DFT-r2SCAN predicts that TaScBiO6 (P42nm, #102) has a permittivity at 633 nm (ε1) of 6.2 and a permittivity at 633 nm (ε2) of 3.1.
DFT-r2SCAN predicts that PdHf2Sb (P21/m, #11) has a permittivity at 633 nm (ε1) of 5.3 and a permittivity at 633 nm (ε2) of 15.
DFT-r2SCAN gives GaV4Ti (Cmmm, #65) a permittivity at 633 nm (ε1) of 1.5 and a permittivity at 633 nm (ε2) of 22.
r²SCAN+rVV10 gives AlGeTe3 (Cmc21, #36) a permittivity at 633 nm (ε1) of 9.3 and a permittivity at 633 nm (ε2) of 4.7.
DFT-r2SCAN gives Au2RhNi (P4mm, #99) a permittivity at 633 nm (ε1) of -15 and a permittivity at 633 nm (ε2) of 23.
DFT-r2SCAN gives ZnPtScY (F-43m, #216) a permittivity at 633 nm (ε1) of -4.6 and a permittivity at 633 nm (ε2) of 7.2.
r²SCAN+rVV10 gives PdBa2Sb2 (C2/m, #12) a permittivity at 633 nm (ε1) of 5.5 and a permittivity at 633 nm (ε2) of 11.
DFT-r2SCAN predicts that Zn8Sc (I4/mmm, #139) has a permittivity at 633 nm (ε1) of -23 and a permittivity at 633 nm (ε2) of 28.